LAK on r2SCAN geometries predicts that BP (F-43m) with Si on 3.12% of the P sites (1.3×10²¹ cm⁻³) (periodic array of neutral dopants, at the undoped r2SCAN lattice, no spin-orbit coupling) (remark: the same calculation in HSE06 missed its lab check) has an optical effective mass of the holes of 0.434 m_e and a unscreened plasma energy of 2.06 eV.
r2SCAN predicts that In at the Mo(110)/TiN(001) coincidence interface (one solute atom per 0.84 nm², matched at 12:10 surface cells, rotated by 26.2°, TiN strained by -1.9% and -4.1%) (remark: this method missed its lab check; an idealized interface, with no sites tried inside the TiN; the fracture surfaces are metastable) has a Rice-Wang change in the work of separation per solute atom (negative if embrittling) (solute on the TiN fracture surface) of 0.52 eV and a change in the work of separation per area (solute on the TiN fracture surface) of 0.10 J/m².
rev-vdW-DF2 predicts that AlH2(N(CH3)2) adsorbed on Al-terminated Ni2Al3(10-11) (remark: this method missed its lab check) has an adsorption energy (negative if bound) of -2.65 eV and a formation energy (against Al(s), CH4(g), NH3(g) and H2(g)) of -0.28 eV.
collision-limit rate theory on r2SCAN-D4//ωB97X-D3(BJ) gives the gas-phase reaction Hf(NH2)3Cl + NH3 → Hf(NH2)4 + HCl (remark: the same calculation in ωB97M-V missed its lab check on rates; no saddle was found, and the real rate may be far lower) a log10 of an upper bound on the rate constant in cm³ molecule⁻¹ s⁻¹ (100 °C, high-pressure limit) of -25.1, a log10 of an upper bound on the rate constant in cm³ molecule⁻¹ s⁻¹ (200 °C, high-pressure limit) of -21.7, a log10 of an upper bound on the rate constant in cm³ molecule⁻¹ s⁻¹ (300 °C, high-pressure limit) of -19.4 and a log10 of an upper bound on the rate constant in cm³ molecule⁻¹ s⁻¹ (400 °C, high-pressure limit) of -17.8.
r2SCAN with half a core hole gives an O atom (neighbours Ga at 1.96 Å (which has 5 O), Zn at 2.00 Å (4 O), In at 2.06 Å (4 O)) in amorphous In-Ga-Zn oxide (In:Ga:Zn = 1:1:2) (defect-free, quenched sample 8, 1 eV broadening, energy scale calibrated to ZnO's measured peak) (remark: not checked against measurements; a learned potential made the glass) a peak cross-section of the O K-edge absorption (1st of 3 peaks) of 0.91 Mb, a peak cross-section of the O K-edge absorption (2nd of 3 peaks) of 1.06 Mb and a peak cross-section of the O K-edge absorption (3rd of 3 peaks) of 0.50 Mb.
RPBE on rescaled r2SCAN geometries predicts that a free-standing (010) slab, 1.24 nm thick, of TiSi2 (#70) (with a the shortest axis and c the longest, 18 atomic layers, both faces Si-terminated and cut 0.72 Å above the next Ti layer, with 4.9 N atoms/nm² adsorbed in an ordered layer on the top face) (remark: not checked against measurements; partly reconstructed from the ideal cut) has an adsorption energy per N atom (against ½ N2, negative if bound, without zero-point energy) of -0.24 eV.
rev-vdW-DF2 predicts that the dissociation of adsorbed HI into adsorbed H and I on Ru(0001) with 2.0 preadsorbed CH2CHCHCH2 per nm² (1.02 nm² cell) (remark: not checked against measurements) has a reaction energy (each species adsorbed separately) of -2.40 eV.
r2SCAN+rVV10 predicts that the AbA/CaC/BcB/CaC/AbA/BcB stacking of 6-layer MoS2 (sites lettered from the bottom, anions in capitals) has a lattice constant (fixed at the lone layer's) of 3.171 Å, an electrostatic potential step (vacuum above minus below) of -56.2 mV and an out-of-plane 2D polarization (positive upward) of -0.498 pC/m.
r2SCAN+rVV10 gives the band of the antisymmetric Si-F stretch of F bonded to Si (the lower in wavenumber of 2 such; one mode per cell) at the reacting site before the step F* + SiF3* → SiF4 (earlier: SiF4 dissociates at its bond to F) on adsorbate-free Ir(111) (1.0 nm² cell) (remark: not checked against measurements) an infrared intensity (per cell, field normal to the surface) of 10 km/mol.
r2SCAN predicts that an O atom (bonded to 4 In; 3.49 Å from the defect) at interstitial H (charge -1; as H on metal; nearest metals In at 1.8 Å, In at 2.1 Å, Ga at 2.7 Å, Ga at 2.8 Å and In at 3.2 Å) in amorphous In-Ga-Zn-O (In:Ga:Zn = 2:3:1) (remark: such values missed their lab check; a learned potential made the glass; the structure isn't a minimum in HSE06; usually not the lowest form at this charge; includes a lasting rearrangement of the glass; the sign means little, as η is near 1) has a quadrupole coupling C_Q of ¹⁷O of 1.81 MHz and a field-gradient asymmetry η of 0.95.
ωB97M-V/SMD//B3LYP-D4 gives Si–N bond cleavage in Si(CH3)(NH2)2-NHSiH3 (SiCN cluster model) by OH⁻ and N(CH3)4⁺ in aqueous solution (3 further explicit waters, etchant at 1 mol/L, its parts already together, an alternative to the lowest path found, associative path) (remark: this method missed its lab check; ωB97M-V's Si-N barriers are far below those from measured etch rates) a Gibbs energy barrier at 25 °C (largest rise from the reactants or any minimum reached first) of 88.7 kJ/mol.
ωB97M-V/SMD//B3LYP-D4 gives the oxidation of the Si-Si bond in the Si(OH)3-Si(GeH3)3 cluster (a model for SiGe) by the HO2⁻ anion in aqueous medium (3 further explicit waters, etchant at 1 mol/L, multistep oxidation) (remark: this method missed its lab check) an electronic energy of the reactant complex relative to the separated reactants of -92.1 kJ/mol, an electronic energy of the first transition state relative to the separated reactants (Si-O forms) of -54.7 kJ/mol, an electronic energy of the intermediate relative to the separated reactants (adduct) of -81.6 kJ/mol, an electronic energy of the second transition state relative to the separated reactants (Si-O forms, Si-Si breaks, O-O breaks and 2 H transfers) of -48.2 kJ/mol and an electronic energy of the product complex relative to the separated reactants of -598.4 kJ/mol.
r2SCAN gives tetragonal (P42/nmc) ZrO2 doped with Mg on 3.12% of the cation sites, with compensating vacancies on 1.56% and uncompensated vacancies on 3.12% of the O sites (stress-free, one quasi-random Zr31MgO61 cell) (remark: the same calculation in r2SCAN+rVV10 missed its lab check) an energy relative to the polar Pca21 phase of 14.3 meV per formula unit.
r2SCAN+rVV10 gives the etch step *RuF + *F → RuF2(g) (the Ru is an adatom, and takes F from the terrace) on RuAl(110) with 1.0 F per nm² on its terrace (1.00 nm² cell) (remark: not checked against measurements; r2SCAN+rVV10's magnetism here may be an artefact; the open-shell product is less sure; the product is barely a minimum) a desorption energy of the gaseous product of 3.51 eV.
r2SCAN gives H at the Σ11 (332)[1-10] symmetric tilt grain boundary of fcc Cu (most stable interstitial site, one solute atom per 1.20 nm²) (remark: this method missed its lab check) a segregation energy from an interstitial site in bulk Cu (negative if bound) of -0.18 eV.
r2SCAN predicts that an In atom (bonded to 5 O; to 4 O without the defect; 3.42 Å from the defect) at an O vacancy (charge +2; the missing O was bonded to 2 Ga and 2 Zn; nearest metals Ga at 2.1 Å, Zn at 2.2 Å, Zn at 2.3 Å, Ga at 2.4 Å and In at 3.4 Å) in a-InGaZnO4 (cooling rate 3 K/ps) (remark: not checked against measurements; a learned potential made the glass; without the cell's charged background, about 0.2 eV higher per unit of positive charge; with the core hole its sign may differ) has an initial-state In 1s binding-energy shift (relative to its element's mean in the defect-free film) of 0.06 eV and an initial-state In 1s binding-energy shift (relative to the same atom without the defect) of -0.11 eV.
r2SCAN molecular dynamics predicts that the recoil ejection of H from the surface of hydroxylated monoclinic HfO2(-111), with 2.3 terminal OH and 2.3 bridging OH per nm² (kick along the outward normal to the H atom, which has 1 H-O bond to the surface and is outermost, 1.31 nm² cell at 0 K, one trajectory after a recoil of 5.892 eV) has a force pulling the H back (at 1.69 fs) of 5.39 eV/Å, a force pulling the H back (at 3.93 fs) of 4.82 eV/Å, a force pulling the H back (at 8.69 fs) of 0.80 eV/Å, a force pulling the H back (at 16.61 fs) of 0.01 eV/Å and a force pulling the H back (at 24.5 fs) of 0.02 eV/Å.
PBEsol ΔSCF on HSE06 geometries predicts that an Al atom (bonded to 3 O at 1.86 to 1.89 Å and 1 Zr at 3.15 Å; 1.7 Å from the defect's centre; 1.6 Å into the amorphous Al2O3 from the interface) at an O vacancy (charge 0; 0.1 Å into the amorphous Al2O3 from the interface) in a stack of amorphous Al2O3 capped with amorphous ZrO2 (remark: atoms' shifts narrowly missed their lab check; one small model of the interface; the frozen core made Al's shifts 12% off in test molecules) has a core-level Al 2p binding-energy shift (relative to the mean line inside the amorphous Al2O3 without the defect) of -1.06 eV, an initial-state part of the Al 2p shift (relative to the mean line inside the amorphous Al2O3 without the defect) of -0.03 eV and a final-state (screening) part of the Al 2p shift (relative to the mean line inside the amorphous Al2O3 without the defect) of -1.03 eV.
PBEsol at r2SCAN's lattice gives a pair made of interstitial O and interstitial O in zinc-blende SiGe (an ordered alloy, charge 0, Cs symmetry) a bond length O-Si (the shortest at the defect, 64-site cell, one k-point) of 1.632 Å and a bond length O-Si (the 2nd shortest at the defect, 64-site cell, one k-point) of 1.636 Å.
r2SCAN-D4/SMD//B3LYP-D4 gives the HF/H3O⁺-driven Si-O bond-breaking step of SiF2-O within the strained SiO2 model ring SiF2O(SiH2O), in water (3 further explicit waters, etchant at 1 mol/L, its parts already together, associative path) (remark: this method missed its lab check; the change with temperature is unreliable; rough, as its top isn't a saddle) a log10 of the Eyring rate per bond in s⁻¹ (80 °C, 1 mol/L of preassociated etchant) of 6.8.
ωB97M-V/SMD//B3LYP-D4 predicts that SiH3-OH + OH⁻ in water (Si-O bond cleavage) (3 further explicit waters, etchant at 1 mol/L, associative path) (remark: this method missed its lab check) has an electronic energy of the reactant complex relative to the separated reactants of -73.3 kJ/mol, an electronic energy of the first transition state relative to the separated reactants (Si-O forms) of -24.9 kJ/mol, an electronic energy of the intermediate relative to the separated reactants (adduct) of -55.8 kJ/mol, an electronic energy of the second transition state relative to the separated reactants (Si-O breaks) of -22.9 kJ/mol and an electronic energy of the product complex relative to the separated reactants of -70.8 kJ/mol.
PBEsol gives the band of the antisymmetric deformation of CH3 bonded to O (6 modes per cell) at the reacting site after the step O-H* + Si(nPr)(OMe)3 → O-Si(OMe)3* + C3H8 on a-SiO2 surface at a coverage of 4.1 OH/nm² (1.5 nm² cell) (remark: not checked against measurements; one small patch, and a learned potential made the glass; the product may have lower forms) an infrared intensity (per cell, field normal to the surface) of 17 km/mol.
r2SCAN gives an In atom (with a share of the trapped electrons; neighbours O at 2.17, 2.20, 2.23 and 2.44 Å; nearest metal In at 2.83 Å; 1.68 Å from the defect) at an O vacancy (charge 0; the missing O was bonded to 2 In and 1 Ga; nearest metals In at 1.7 Å, In at 1.9 Å, Ga at 2.0 Å, In at 3.6 Å and In at 3.8 Å) in a-InGaO (In:Ga = 2:1) (remark: such values missed their lab check, which had only other elements; a learned potential made the glass) a quadrupole coupling C_Q of ¹¹⁵In of -187 MHz and a field-gradient asymmetry η of 0.66.
RPBE on r2SCAN+rVV10 geometries gives a shorted metal-ferroelectric-metal structure of Pca2_1 Hf0.5Zr0.5O2(001) with O-terminated IrO2(100) as top and bottom electrodes (8 cation planes thick, ordered alloy, rutile IrO2 strained to fit the film, abrupt single-domain model, polarization counted from cubic fluorite, with 1 O added for each outermost cation at its top interface, polarized toward the top interface) (remark: the same calculation in HSE06 missed its lab check; carriers spilled into the film in r2SCAN+rVV10, so barriers and fields reflect a pinned band edge, not the interface) an electron barrier (interface that the polarization points away from) of 3.33 eV, an electron barrier (interface that the polarization points toward) of 4.61 eV, a hole barrier (interface that the polarization points away from) of 0.87 eV and a hole barrier (interface that the polarization points toward) of -0.41 eV.
HSE06 predicts that a V_O–F complex near the interface of Al2O3 with As-terminated In0.5Ga0.5As(001) (1.8 Å into the amorphous Al2O3 from interface 1, the upper As-terminated (001) face of In0.5Ga0.5As against Al2O3) (remark: one site in one model; a metastable level; the glass itself may hold the carrier; this method missed its lab check) has a transition level above valence band of In0.5Ga0.5As (0/-1) of 0.44 eV.
HISS gives C interstitial defect in the vicinity of the nitrided SiO2/4H-SiC{0001} polar-face interface (5.6 Å into the amorphous SiO2 from interface 1, the Si face, (0001), of 4H-SiC against nitrided SiO2, bonded to 1 O + 1 Si at charge +2, bonded to 1 O + 2 Si at charge -1) (remark: one site in one model; shallow levels aren't counted; includes a wider rearrangement of the stack) a stable charge with the Fermi level at the VBM of 4H-SiC of 1 e and a stable charge with the Fermi level at the CBM of 4H-SiC of -1 e.
rev-vdW-DF2 predicts that the reaction SiBrCH3* → CH3* + SiBr* on Si-terminated HfSi(210) (axes b < c < a) (remark: not checked against measurements) has a reaction energy (each species adsorbed separately) of 0.74 eV.
r2SCAN gives an α-In2Se3-structured AlGaS2Se monolayer ordered S-Al-Se-Ga-S from its bottom face (the polar form is the one with its fourfold metal below, in a form with the polarity reversed, on its own relaxed lattice) (remark: not checked against measurements) an energy relative to the polar form of -349.57 meV per 5-atom cell.
r2SCAN+rVV10 predicts that one Kr atom in La2Si2O7 in the amorphous state (at one cell's lowest site, centred 2.61 Å from the nearest atom of the undisturbed glass, closest contact Kr to O 2.85 Å, at rest) (remark: a learned potential made the glass) has a harmonic wavenumber of the guest with the glass held still (highest mode) of 130 cm-1, a harmonic wavenumber of the guest with the glass held still (2nd highest mode) of 100 cm-1 and a harmonic wavenumber of the guest with the glass held still (3rd highest mode) of 80 cm-1.
r2SCAN on HSE06 geometries gives a Rh-for-Zr substitution in m-ZrO2 (charge -2, spin 1/2, about C1 symmetry, nucleus: O with 3 Zr at 2.04 to 2.20 Å, 4.63 Å from the atom with the most spin) (remark: this charge is never the stable one; the sign means little, as η is near 1) a quadrupole coupling eQVzz/h of ¹⁷O of -0.80 MHz.
optB88-vdW//rev-vdW-DF2 gives the reaction CH2CCH2O* → CHCCH2O* + H* on Co(0001) (remark: not checked against measurements) a reaction energy (each species adsorbed separately) of -0.53 eV.
CCSD(T)//ωB97X-D3(BJ) gives the gas-phase protolysis ZrF4 + CH3CH(CH3)OH → Zr(CH3CH(CH3)O)F3 + HF (remark: the same calculation in ωB97M-V missed its lab check on transition metals' reaction enthalpies) a reaction enthalpy at 298 K of 17.9 kJ/mol.